Calculated properties

compound	symmetry	method	result
RaPdCl6	R-3m	PET-MAD-S 1.6 (machine-learned potential)	elastic constant C44 13.60 GPa; Poisson's ratio (Hill average) 0.306; longitudinal speed of sound in a polycrystal 2.916 km/s; transverse speed of sound in a polycrystal 1.540 km/s; elastic Debye temperature 170.7 K
Al4NPAs2	I-4	GFN1-xTB (tight binding)	elastic constant C44 47.98 GPa; Poisson's ratio (Hill average) 0.296; Vickers hardness (empirical estimate) 5.303 GPa; longitudinal speed of sound in a polycrystal 5.989 km/s; transverse speed of sound in a polycrystal 3.226 km/s; elastic Debye temperature 404.5 K
In2AgAsS2	I-4m2	LDA	elastic constant C44 24.06 GPa; Poisson's ratio (Hill average) 0.371; longitudinal speed of sound in a polycrystal 4.189 km/s; transverse speed of sound in a polycrystal 1.895 km/s; elastic Debye temperature 218.2 K
In3Co2Ni	P4/mmm	PET-OMat-S (machine-learned potential)	elastic constant C44 65.76 GPa; Poisson's ratio (Hill average) 0.350; longitudinal speed of sound in a polycrystal 4.220 km/s; transverse speed of sound in a polycrystal 2.024 km/s; elastic Debye temperature 272.4 K